Calculated properties

* ZrIrSn (#190), Mn atom occupying an Ir lattice site (Mn_Ir) (10-fold site), 1/12 substitution: r2SCAN (remark: doubtful) energy of substitution 2.58 eV
* Rh8Cu (#139), (110) slab, slab thickness = 16.9 Å: PBEsol surface formation energy 2.75 J m-2
* Mg4Ir2GeSi (#187), As atom occupying a Ge lattice site (As_Ge), 1/4 substitution: optPBE-vdW electronic DOS in a window of about ±0.4 eV centered on the Fermi energy 0.253 states/eV per atom
* K2Hg2SO3Cl4 (#11), neutral S on the Hg site (S_Hg) (next to 2 Cl), simulation box of 24 atoms: SCAN+rVV10 calculated E_LUMO − E_HOMO 0.455 eV
* zircon-type holmium arsenate: PBEsol magnetization M 0.67 μB per atom
* Pt2Ag5 (#12), (001) slab, slab thickness = 12.4 Å: PBEsol WF 4.31 eV
* ζ′-Au5Sn, Y atom occupying a Sn lattice site (Y_Sn), 1/4 substitution: PBEsol electronic DOS in a window of about ±0.4 eV centered on the Fermi energy 0.305 states/eV per atom
* Rb2K2HgP2 (R-3m), Ag substituting for Hg, 1 in 4: BEEF-vdW net spin magnetization integrated over the cell 1 μB, maximum local spin moment 0.145 μB
* SrPdF4 (#140): HSE06 (remark: doubtful) calculated widest DOS gap near the Fermi level E_F 3.654 eV
* AuBiO2, (001) film, ~12 Å thick, indexed on the ordered crystal's axes, outermost Bi replaced by As: PBEsol conduction band minimum below the vacuum level 4.42 eV
* YAgAl4Ge2 (R-3m): PBEsol frequency of the lowest Γ-point optical mode (negative values denote imaginary frequencies) 56.64 1/cm
* Ti4CuSi4 (C2/m), (010) surface, 3.6 Å film: r2SCAN mean distance to the closest neighbouring atom 2.429 Å, distance between the top and bottom atomic planes of the slab 2.172 Å, minimum interatomic distance 2.364 Å
* CuPt-ordered In2PAs, Mg atom occupying an In lattice site (Mg_In) (next to 3 As and 1 P), 1/14 substitution: MACE-MPA-0 (machine-learned potential) energy of substitution -0.54 eV
* Sr2PdO4 (#55), (010) slab, slab thickness = 4.9 Å: r2SCAN ionisation energy 3.71 eV
* Hf4O2N3 (Cm): MACE-MPA-0 (machine-learned potential) bulk modulus K 162 GPa
* YAgS2 (#156), (11-20) slab, slab thickness = 10.0 Å: HSE06 surface formation energy 0.60 J m-2